DFT results

[LDA] Tl2SrPb2Se4 in C2/m (remark: doubtful): hole eff. mass (directional harmonic avg.) = 0.569 m_e
[LDA] Pb2HgSnTe4 in P4mm, tetragonal: average DOS within approximately ±0.2 eV of the Fermi level = 0.303 states/eV per atom, Hill shear modulus = 21.88 GPa, Hill Young's modulus E_H = 57.36 GPa, stiffness matrix element C11 = 82.82 GPa, stiffness matrix element C12 = 51.57 GPa, stiffness matrix element C13 = 18.41 GPa
[r2SCAN] MgZn5S2Se2Te2 in C2, monoclinic: enthalpy of formation = -0.87 eV/atom
[HSE06] CsKAsH in P3m1, trigonal, using the CsKPH cell parameters (remark: without LO-TO splitting): highest Γ-point phonon frequency = 1969 1/cm
[r2SCAN] Ta2CoAl3 in R-3m, rhombohedral, at p = 5 GPa: volume = 14.2 Å3/atom
[PBEsol] BaFeRhP2 in I-4m2, tetragonal, +0.5% strain applied along the [001] axis: volume = 18.4 Å3/atom
[HSE06] Sn2Si3Ge3 in Cm, monoclinic: computed E_gap = 0.38 eV
[LDA] SrPt3P in P4mm, tetragonal: volume = 17.6 Å3/atom